Calculated properties

Calculations on SiGe in R-3m with DFT (PBEsol) yield a computed band gap of 0.33 eV. In the lab, Si0.5Ge0.5 (alloy, amorphous) shows an optical gap of 1.43 eV (film, hydrogenated a-Si,Ge:H, about 50 at.% Ge, magnetron sputtered, Tauc plot).